Simulation summary

compound & symmetry & case & theory & result \\
\hline
monoclinic MoSSe & Pm, #6 & - & r²SCAN+D3(BJ) & density 5.974 g cm⁻³; mean nearest-neighbour distance 2.441 Å; lattice parameter along the a axis 5.598 Å; lattice parameter b 3.234 Å; cell length c 12.71 Å; lattice angle β of the conventional cell 90.41 deg \\
tetragonal BaScGeF & P4/nmm, #129 & - & DFT (r2SCAN) & formation energy from the elements -2.07 eV/atom \\
tetragonal Ru2Co2Ag & I4mm, #107 & in the Ru2Co2Cu lattice & DFT (PBEsol) & DOS within ~0.2 eV of E_F 1.230 states/eV per atom; spin polarization near E_F 4.51 %; modulus of rigidity (Hill average) 150.3 GPa; Young's modulus (Voigt–Reuss–Hill average) 394.8 GPa; elastic stiffness constant C11 568.0 GPa; elastic stiffness constant C12 192.7 GPa \\
monoclinic NbMoCu2Al4 & C2, #5 & - & DFT (r2SCAN) & DOS within ~0.4 eV of E_F 0.578 states/eV per atom; relative energy E_rel (reference: P-4m2 ordering) -4.304 meV/atom \\
monoclinic TaNb2MoC4 & Cm, #8 & +1.8% [100]/[010] shear strain & hybrid DFT (HSE06) & calculated energy gap 0.00 eV \\
tetragonal Pb3CdSSe3 & P4mm, #99 & - & vdW-DF2 & cell volume per atom 30.6 Å³ per atom \\
cubic RhPd7 & Fm-3m, #225 & - & MACE-MPA-0 (machine-learned potential) & lowest zone-center optical phonon frequency (negative if imaginary) 91.98 cm-1 \\
purple plague (AuAl2) & Fm-3m, #225 & biaxial ε_∥ = +1%, (111) plane & DFT-LDA & DOS within ~0.2 eV of E_F 0.305 states/eV per atom; Fermi-surface average of v_F 10.72 10⁵ m/s; strain-induced change in total energy 1.753 meV/atom; average in-plane normal stress (+ tensile, − compressive) 1.819 GPa \\